Simulation summary

GGA-PBEsol gives a freestanding sheet of MoSTe (in-plane ε$_{xx}$ = ε$_{yy}$ = +3%) (remark: doubtful) an electron affinity of 3.75 eV.

r²SCAN predicts that a freestanding sheet of BiAsSeTe$_2$ has an electron affinity of 4.45 eV.